DFT results

Crystal & Case & Theory & Remark & Result \\
\hline
CHCHCCHCHC(ads) → CHCHCCHCH(ads) + C(ads) on Rh(100) & - & rev-vdW-DF2 & this method missed its lab check & activation barrier from the adsorbed reactant 0.72 eV \\
reactant complex (RC) for the ligand-exchange reaction VOCl₃ + AlH(CH₃)₂ → VH(O)Cl₂ + Al(CH₃)₂Cl in the gas phase & calculated as a singlet & ωB97X-D3(BJ) & - & V-Cl distance (bond that the reaction breaks) 2.17 Å; V-Cl Mayer bond order (bond that the reaction breaks) 1.14; Al-H distance (bond that the reaction breaks) 1.84 Å; Al-H Mayer bond order (bond that the reaction breaks) 0.29; V-H distance (bond that the reaction forms) 1.70 Å; V-H Mayer bond order (bond that the reaction forms) 0.63 \\
reaction Mn(SiH₃)(CO)₄(g) → Mn(SiH₃)(CO)₃(g) + CO(g) & - & PBE0-D3(BJ)//ωB97X-D3(BJ) & not checked against measurements; the double hybrid and the other functionals disagree; a ground state's spin is unsure & bond dissociation energy at 0 K 1.53 eV \\
a-In–Ga–Zn–O with cation ratio In:Ga:Zn = 2:1:3 & O atom (bonded to 1 Ga and 3 Zn; 3.84 Å from the defect) at interstitial H (charge +1; as a hydroxyl; nearest metals Zn at 2.6 Å, Ga at 2.8 Å, In at 2.8 Å, In at 2.8 Å and Ga at 2.9 Å) & r²SCAN & such values missed their lab check; a learned potential made the glass; includes a lasting rearrangement of the glass & quadrupole coupling C_Q of ¹⁷O -3.78 MHz; field-gradient asymmetry η 0.42 \\